Simulation summary

Formula & Space group & Case & Functional & Remark & Result \\
\hline
Al7InN8 & Cm, #8 & Re_Al center, an ordered alloy, on the 4b site with 4 N neighbours at a mean 1.90 Å & HSE06 & a charge may not be stable & highest stable charge 4 e \\
2% biaxially compression-strained free-standing 2H-WSe2 monolayer carrying a single Ti adatom & - & - & dielectric-dependent range-separated hybrid r2SCAN & a charge is only barely stable & highest stable charge 2 e; lowest stable charge -1 e \\
hafnium silicate & I4_1/amd, #141 & Sr_Hf center & DD-RSH-CAM & a further charge may be stable & highest stable charge 0.00 e; lowest stable charge -2 e \\
YAG (Y3Al5O12) & Ia-3d & Re on Y's site & DD-RSH-CAM & the carriers may be the host's own; a charge may not be stable & highest stable charge 4 e \\